{"compound": "ilmenite-type SrSnO3", "system": "stress-free", "method": "r2SCAN+rVV10", "remark": "not checked against measurements; the ilmenite-type cell's phonons weren't tested", "energy relative to the perovskite phase [meV per formula unit]": 385.1}
{"compound": "CaSnO3 ilmenite", "system": "stress-free", "method": "LDA", "remark": "not checked against measurements; the ilmenite-type cell's phonons weren't tested", "energy relative to the perovskite phase [meV per formula unit]": 63.8}